When the (11-20) surface plane of magnesium zinc selenide MgZnSe2 in R3m (12.4 Å film) is calculated with HSE06@PBE, the calculated band gap is 2.94 eV. When pyrite-type PtP2 in Pa-3 is calculated with PBE, the calculated band gap is 1.17 eV. When the (11-20) surface plane of calcium gallium aluminum arsenide CaGaAl2As in P3m1 (6.3 Å film) is calculated with LDA, the calculated band gap is 0.00 eV. When a (111) film of LiZn (about 14 Å thick) is calculated with LDA, the calculated band gap is 0.00 eV.